{"formula": "methylated a-SiO2 slab modeling SiOCH, bearing 2.8 Si-CH3 groups and 1.4 OH groups per nm²", "case": "reaction AlH3(NMe3) → AlH3* + NMe3 (AlH3(NMe3) = trihydrido(trimethylamine)aluminium) at a full inhibitor layer of (dimethylamino)trimethylsilane (bound by SiMe3(NMe2) + H* → SiC3H9* + C2H7N; 0.7 per nm²), cell footprint 1.45 nm², gas pressure set to 10 Pa", "xc": "transition-state theory on optB88-vdW//r2SCAN+rVV10", "remark": "not checked against measurements; one patch of a glass that a learned potential made; the slab may have a lower form; with estimated vibrations", "log10 of the rate constant of desorption of the gaseous product in s⁻¹ (250 °C)": 11.7}
{"formula": "Ru(C6H6)(chd)-exposed amorphous HfO2 (6.7 OH·nm⁻²) carrying O-Ru(C6H6)(chd·H)* from reaction with O-H*", "case": "reaction Ru(C6H6)(chd·H)* + H2 → Ru(chd·H)(H2)* + C6H6 (with the co-reactant's H-H bond parted), cell footprint 1.19 nm², gas pressure set to 10 Pa", "xc": "transition-state theory on HSE06-D3(BJ)//r2SCAN+rVV10", "remark": "not checked against measurements; a lower path may exist; a structure isn't fully relaxed; one patch of a glass that a learned potential made; the saddle may be that of another motion; with estimated vibrations", "log10 of the net rate per site in s⁻¹, ignoring competing reactions (150 °C)": -12.6, "log10 of the net rate per site in s⁻¹, ignoring competing reactions (250 °C)": -9.5, "log10 of the net rate per site in s⁻¹, ignoring competing reactions (350 °C)": -7.5, "log10 of the net rate per site in s⁻¹, ignoring competing reactions (450 °C)": -6.0}
{"formula": "clean (100) surface of TiN", "case": "tricarbonyl(trimethylenemethane)ruthenium adsorbed on a full inhibitor layer of iodoethane (bound by EtI → C2H5* + I*; 1.7 per nm²), cell footprint 1.78 nm², gas pressure set to 10 Pa", "xc": "transition-state theory on optB88-vdW//r2SCAN+rVV10", "remark": "not checked against measurements; its electronic state is in doubt; with estimated vibrations", "log10 of the equilibrium fractional coverage by the intact molecule, ignoring reactions (250 °C)": -2.0}
{"formula": "bare Ru(0001)", "case": "reaction CH3O3S* + H2O → MeSO3H + OH* at a full inhibitor layer of methanesulfonic acid (bound by MeSO3H → CH3SO3* + ½ H2; 5.7 per nm²), 1.57 nm² cell", "xc": "r2SCAN+rVV10", "remark": "this method missed its lab check on layers' densities and losses; the reference surface relaxed to a lower form; the top comes before the co-reactant splits", "activation barrier (from the adsorbed state) [eV]": 2.32, "transition-state energy (relative to the separated reactants) [eV]": 1.80}
{"formula": "bare W(110)", "case": "tetrakis(dimethylamido)hafnium adsorbed on a full inhibitor layer of acetone (bound by acetone → C3H5O* + ½ H2; 4.7 per nm²), less one molecule per cell,, 1.48 nm² cell", "xc": "transition-state theory on optB88-vdW//r2SCAN+rVV10", "remark": "not checked against measurements; with estimated vibrations", "Arrhenius activation energy of molecular desorption (250 °C) [eV]": 0.98, "log10 of the rate constant of molecular desorption in s⁻¹ (150 °C)": 7.4, "log10 of the rate constant of molecular desorption in s⁻¹ (250 °C)": 9.6, "log10 of the rate constant of molecular desorption in s⁻¹ (350 °C)": 11.1}
{"formula": "clean Cu(111)", "case": "reaction Ru(tmm)(CO)3 → Ru(tmm)(CO)2* + CO* (Ru(tmm)(CO)3 = tricarbonyl(trimethylenemethane)ruthenium), simulation cell cross-section 0.88 nm²", "xc": "r2SCAN+rVV10", "remark": "this method missed its lab check on barriers; an approximate top, which may be no true saddle", "transition-state energy (relative to the separated reactants) [eV]": -0.62}